First-principles data

Formula, Space group, Case, Method, Enthalpy of formation [eV atom⁻¹]
KVO5Se, "P21, #4", -, DFT (r2SCAN), -1.83
VNbO5, "P212121, #19", spin polarization neglected, DFT (r2SCAN), -2.73